compound; system; theory; remark; smallest Ni-Al spacing around the Ni solute [Å]; smallest Ni-Cu spacing around the Ni solute [Å]; smallest Ni-O spacing around the Ni solute [Å]; Voronoi volume of the Ni solute [Å^3]
Ni substituted on the Cu sublattice at the Al-terminated θ-CuAl2(001) ‖ O-terminated α-quartz SiO2(0001) coincidence interface; site of lowest segregation energy, one solute atom per 1.08 nm², near-coincidence match of 3:5 surface cells, in-plane rotation 15°, misfit accommodated by straining SiO2 3.5% and -0.4%; DFT (r2SCAN); "an idealized interface, with no sites tried inside the SiO2; the partner has distorted"; 2.36; 2.45; 3.17; 11.8